According to DFT-HSE06, the neutral copper interstitial in PbLaSbO$_{6}$ [P312, no. 149] (27 atoms/cell) has a theoretical HOMO-LUMO energy gap ΔE$_{HL}$ of 0.000 eV. At the DFT-HSE06 level, a neutral Te interstitial in Pb6S2SeTe3 [C2] (36-atom cell) shows a theoretical largest spacing between adjacent energy levels near the Fermi level of 0.913 eV and a theoretical HOMO-LUMO energy gap ΔE$_{HL}$ of 0.913 eV. According to AM05, the (0001) surface of CaPd3Au2 [R-3m] (7.0 Å film) (remark: doubtful: it includes the strain energy of another functional's geometry) has a surface energy σ of 1.2 J/m^2. At the DFT (LDA) level, In$_{3}$Sn$_{2}$Mg$_{19}$ [P1, no. 1] (middle pair) shows a D(E) averaged from about 0.4 eV below to about 0.4 eV above E$_{F}$ of 0.440 states/eV per atom. According to r²SCAN+D3(BJ), a neutral rhodium antisite on the gold site in AuRhNb$_{6}$ [Pm-3, no. 200] (32 atoms/cell) has a D(E) averaged from about 0.4 eV below to about 0.4 eV above E$_{F}$ of 0.953 states/eV per atom. According to DFT-HSE06, arsenic-site tin in Th3P4-type Pa$_{3}$As$_{4}$ (substituted fraction x = 1/16) has a D(E) averaged from about 0.4 eV below to about 0.4 eV above E$_{F}$ of 0.981 states/eV per atom. At the EV93 level, In$_{2}$NiTe$_{4}$ [I-4, no. 82] shows a D(E) averaged from about 0.4 eV below to about 0.4 eV above E$_{F}$ of 0.787 states/eV per atom. At the TM level, RhIrBaO$_{6}$ [P312, no. 149] shows a D(E) averaged from about 0.4 eV below to about 0.4 eV above E$_{F}$ of 0.583 states/eV per atom.